First-principles data

r²SCAN50 predicts that monoclinic Li2 Na3 O5 Sb1 (Cm, No. 8) has a calculated band gap of 7.10 eV. GW (G₀W₀@HSE06) gives a nanosheet of trigonal Al1 As1 S1 Si1 (P3m1, No. 156) (3 layers thick) a calculated band gap of 1.72 eV.